Compound  System  Theory  Remark  Result
gas-phase reaction Zr(NMe2)3(StBu) → Zr(NMe2)3(SH) + Me2C=CH2  -  ωB97M(2)//PBE0-D3(BJ)  not checked against measurements  ΔH_rxn at 298 K 67.5 kJ/mol
gas-phase reaction Hf(CH3)2Cp2 + Si(OH)(CH3)(OSiH3)2 → Hf(OSi(CH3)(OSiH3)2)(CH3)Cp2 + CH4  second reactant: a molecular model of a silanol beside a methyl; surface modeled: a low-k organosilicate  ωB97M-V//ωB97X-D3(BJ)  not checked against measurements  Δ_rH(298 K) -206.7 kJ/mol; Δ_rG(100 °C, 1 bar) -177.3 kJ/mol; Δ_rG(200 °C, 1 bar) -168.5 kJ/mol; Δ_rG(300 °C, 1 bar) -159.3 kJ/mol; Δ_rG(400 °C, 1 bar) -149.9 kJ/mol
gas-phase reaction Sc(OMe)3 + H2O → Sc(OH)(OMe)2 + MeOH  -  r2SCAN-D4//PBE0-D3(BJ)  not checked against measurements  ΔH_rxn at 298 K 9.2 kJ/mol
gas-phase reaction Zr(NMe2)3(OEt) → Zr(NMe2)3(OH) + C2H4  -  PBE0-D3(BJ)  not checked against measurements  ΔH_rxn at 298 K 77.4 kJ/mol; ΔS(298 K, 1 bar) for the reaction 169 J/(mol K)
gas-phase reaction RuCp2 + Si(OH)3(Si(OH)3) → Ru(Si(OH)3)Cp + Si(OH)3(cyclo[CHCHCHCHCH])  second reactant: a molecular model of an oxygen vacancy, which is an Si-Si bond; surface modeled: silica  PBE0-D3(BJ)//ωB97X-D3(BJ)  not checked against measurements; the new group bends back onto the metal, which a surface may not allow  Δ_rH(298 K) 282.5 kJ/mol
the gas-phase oxidative addition PtCl2(CO)2 + HCl → PtHCl3(CO)2  -  PW6B95-D3(BJ)//ωB97X-D3(BJ)  the same calculation in ωB97M-V missed its lab check on transition metals' reaction enthalpies  Δ_rH(298 K) 123.5 kJ/mol
gas-phase protolysis Pt(acac)2 + HCOOH → Pt(HCOO)(acac) + Hacac  Hacac: acetylacetone (enol), acac: acetylacetonate  r2SCAN-D4//ωB97X-D3(BJ)  the same calculation in ωB97M-V missed its lab check on transition metals' reaction enthalpies  Δ_rH(298 K) 58.6 kJ/mol
gas-phase oxidative addition of SiH2Cl2 to Rh(CH2CHCH2)(CO) to form RhH(CH2CHCH2)(SiHCl2)(CO)  -  PW6B95-D3(BJ)//ωB97X-D3(BJ)  the same calculation in ωB97M-V missed its lab check on transition metals' reaction enthalpies; the bond is only partly broken in the product  Δ_rH(298 K) -144.8 kJ/mol
the gas-phase reaction ZrCl3(NHEt) → ZrCl3(NH2) + C2H4  -  ωB97M-V//PBE0-D3(BJ)  not checked against measurements  ΔH_rxn at 298 K 74.3 kJ/mol; ΔG_rxn at 298 K and 1 bar 24 kJ/mol; ΔG_rxn at 500 K and 1 bar -12 kJ/mol; ΔG_rxn at 700 K and 1 bar -49 kJ/mol
gas-phase reaction Sc(Me-amd)Cp2 → ScHCp2 + CH3NC(CH3)NCH2  Me-amd: N,N'-dimethylacetamidinate  PBE0-D3(BJ)  not checked against measurements  Δ_rH(298 K) 335.6 kJ/mol; reaction entropy change, ΔS_r, at 298 K and 1 bar 186 J/(mol K)
the gas-phase reaction GeMe3(StBu) → GeMe3(SH) + Me2C=CH2  -  r2SCAN-D4//PBE0-D3(BJ)  not checked against measurements  ΔH_rxn at 298 K 66.2 kJ/mol
the gas-phase reaction Hf(MeCp)2Me(OMe) + HF → Hf(MeCp)2F(OMe) + CH4  -  r2SCAN-D4//PBE0-D3(BJ)  -  ΔH_rxn at 298 K -217.2 kJ/mol
gas-phase silyl group transfer between Si(CH3)4 and SiH4 producing CH3Si(CH3)2SiH3 and CH4  -  r2SCAN-D4//ωB97X-D3(BJ)  not checked against measurements  Δ_rH(298 K) 0.7 kJ/mol
gas-phase reaction InCl2(NHtBu) → InCl2(NH2) + Me2C=CH2  -  r2SCAN-D4//PBE0-D3(BJ)  not checked against measurements  ΔH_rxn at 298 K 65.7 kJ/mol
gas-phase reaction Cu(thd)2 + H2O → Cu(OH)(thd) + Hthd  thd: 2,2,6,6-tetramethyl-3,5-heptanedionato  r2SCAN-D4//PBE0-D3(BJ)  not checked against measurements  ΔH_rxn at 298 K 102.8 kJ/mol
the gas-phase protolysis Al(CH3CH(CH3)O)(CH3)2 + N2H4 → Al(NH2NH)(CH3)2 + CH3CH(CH3)OH  -  r2SCAN-D4//ωB97X-D3(BJ)  -  Δ_rH(298 K) 41.5 kJ/mol
gas-phase reaction Ta(iPr)F4 → TaHF4 + propene  -  CCSD(T)//PBE0-D3(BJ)  not checked against measurements  ΔH_rxn at 298 K 126.9 kJ/mol
gas-phase reaction Si(iBu)(OMe)3 → SiH(OMe)3 + Me2C=CH2  -  r2SCAN-D4//PBE0-D3(BJ)  not checked against measurements  ΔH_rxn at 298 K 118.0 kJ/mol
gas-phase reaction Pd(acac)2 + NH3 → Pd(NH2)(acac) + Hacac  acac: acetylacetonato  ωB97M(2)//PBE0-D3(BJ)  not checked against measurements  ΔH_rxn at 298 K 176.9 kJ/mol
gas-phase silylation Pt(MeCp)(CH3)3 + SiH2Cl2 → Pt(SiHCl2)(MeCp)(CH3)2 + CH4  -  ωB97M-V//ωB97X-D3(BJ)  not checked against measurements  Δ_rH(298 K) -156.8 kJ/mol; Δ_rG(100 °C, 1 bar) -140.4 kJ/mol; Δ_rG(200 °C, 1 bar) -135.8 kJ/mol; Δ_rG(300 °C, 1 bar) -131.1 kJ/mol; Δ_rG(400 °C, 1 bar) -126.3 kJ/mol
the gas-phase reaction Ru(C2H5)Cp(CO)2 + Si(OH)(CH3)(OSiH3)2 → Ru(OSi(CH3)(OSiH3)2)Cp(CO)2 + C2H6  second reactant: a molecular model of a silanol beside a methyl; surface modeled: a low-k organosilicate  PW6B95-D3(BJ)//ωB97X-D3(BJ)  not checked against measurements  Δ_rH(298 K) -30.4 kJ/mol
the gas-phase reaction Te(SiMe3)2 + H2O → Te(SiMe3)(OH) + SiHMe3  -  ωB97M-V//PBE0-D3(BJ)  not checked against measurements  ΔH_rxn at 298 K 138.4 kJ/mol; ΔG_rxn at 298 K and 1 bar 127 kJ/mol; ΔG_rxn at 500 K and 1 bar 119 kJ/mol; ΔG_rxn at 700 K and 1 bar 111 kJ/mol
the gas-phase reaction Zn(iPr-amd)(C2H5) → ZnH(iPr-amd) + C2H4  iPr-amd: N,N'-diisopropylacetamidinate  RPBE//PBE0-D3(BJ)  not checked against measurements  Δ_rH(298 K) 78.3 kJ/mol
gas-phase silyl group transfer between WOF4 and SiH4 producing WO(SiH3)F3 and HF  -  PBE0-D3(BJ)//ωB97X-D3(BJ)  not checked against measurements  Δ_rH(298 K) 116.9 kJ/mol
gas-phase ligand exchange Ru(CH3)Cp(CO)2 + SiH2Cl2 → RuCpCl(CO)2 + SiH2ClCH3  -  PW6B95-D3(BJ)//ωB97X-D3(BJ)  not checked against measurements  Δ_rH(298 K) -13.5 kJ/mol
the gas-phase reaction CH3CHCHCCH → CH3CCCCH + H2  -  r2SCAN+rVV10//PBE0-D3(BJ)  not checked against measurements  Δ_rH(298 K) 161.0 kJ/mol
the gas-phase ligand exchange RuF5 + AlCl3 → RuClF4 + AlCl2F  -  r2SCAN-D4//ωB97X-D3(BJ)  not checked against measurements  Δ_rH(298 K) -81.7 kJ/mol
the gas-phase reaction AlF → Al + F  -  ωB97M(2)//PBE0-D3(BJ)  not checked against measurements  Δ_rH(298 K) 674.0 kJ/mol
the gas-phase reaction Nb(NEt2)5 + NH3 → Nb(NH2)(NEt2)4 + HNEt2  -  r2SCAN-D4//PBE0-D3(BJ)  not checked against measurements  ΔH_rxn at 298 K -19.2 kJ/mol
gas-phase reaction Se(OEt)2 → SeH(OEt) + MeCHO  -  ωB97M-V//PBE0-D3(BJ)  not checked against measurements  ΔH_rxn at 298 K 17.1 kJ/mol; ΔG_rxn at 298 K and 1 bar -38 kJ/mol; ΔG_rxn at 500 K and 1 bar -77 kJ/mol; ΔG_rxn at 700 K and 1 bar -116 kJ/mol
gas-phase reaction ScCp3 → ScCp2 + Cp  -  r2SCAN-D4//PBE0-D3(BJ)  not checked against measurements  Δ_rH(298 K) 291.2 kJ/mol
gas-phase reaction ZrCp2Cl2 + NH3 → ZrCp2Cl(NH2) + HCl  -  CCSD(T)//PBE0-D3(BJ)  not checked against measurements  ΔH_rxn at 298 K 94.9 kJ/mol